| Compound | Symmetry | Functional | Result |
|---|---|---|---|
| S4Sc6Si | #63 | r²SCAN | wavelength at the reflectance minimum 530 nm; dip reflectance 36 % |
| Bi6AuO12 (bismuth gold oxide) | #148 | r²SCAN | avg. Bader charge (Bi) 2.00 e; avg. Bader charge (Au) 1.70 e; avg. Bader charge (O) -1.14 e |
| barium orthoborate (Ba3(BO3)2) | #12 | r²SCAN | stiffness matrix element C46 6.7 GPa |
| CdInVCl6 (cadmium indium vanadium chloride) | #5 | r2SCAN+U+rVV10 shifted to the HSE06 gap | calculated energy difference ΔE (absorption onset minus band gap) 0.18 eV; energy at which direct absorption first reaches 10 per micrometre 1.84 eV; direct optical absorption coefficient α at λ = 589 nm 11 per μm; ideal PCE at 0.5 μm absorber thickness (direct transitions only) 21.5 % |
| Y2Au3Al4Si2 (yttrium gold aluminum silicide) | #65 | r²SCAN | ⟨V_Bader⟩(Y) 16.0 Å^3; ⟨V_Bader⟩(Au) 34.8 Å^3; ⟨V_Bader⟩(Al) 7.7 Å^3; ⟨V_Bader⟩(Si) 20.9 Å^3 |
| LiLa2Ge4Si2 | Cmmm | r²SCAN | worst-axis ρ0λ 72.4 ×10⁻¹⁶ Ω m² |
| BaCr2S3 (barium chromium sulfide) | #63 | r²SCAN | maximum spin moment within an atomic sphere 2.57 μ_B; min E(other magnetic orders) − min E(altermagnetic orders) -71 meV per magnetic atom |
| C7H7NO3S | #2 | r2SCAN+rVV10 | bulk modulus divided by modulus of rigidity 2.35; longitudinal sound velocity 3.77 km/s; sound velocity vT (shear mode) 1.96 km/s; average acoustic velocity 2.20 km/s; θ_Debye 308 K; minimal lattice thermal conductivity (k_min) 0.95 W/m-K |
| yttrium monoselenide (YSe) | #187 | r²SCAN | magnetic moment 0.43 μ_B/atom |
| CoC6O2N6H8 | C2/m | r2SCAN+rVV10 | n(Co 3d) per atom summed over filled states 7.2; centre of gravity of the occupied Co 3d states with respect to the top of the valence band -2.08 eV; n(C 2p) per atom summed over filled states 2.2; centre of gravity of the occupied C 2p states with respect to the top of the valence band -5.60 eV; n(O 2p) per atom summed over filled states 4.5; centre of gravity of the occupied O 2p states with respect to the top of the valence band -5.28 eV |
| SrHg2CdF8 | I-4m2 | r²SCAN | E(VB) − E(VB−1) 0.07 eV |
| La-Co-Sn compound LaCo2Sn2 | #12 | r²SCAN | principal component of the electric field gradient at the lanthanum site 3.92 ×10²¹ V/m²; EFG asymmetry (La) 0.37; absolute value of the nuclear quadrupole coupling constant of lanthanum 19.5 MHz; highest-frequency La NQR line 4.13 MHz |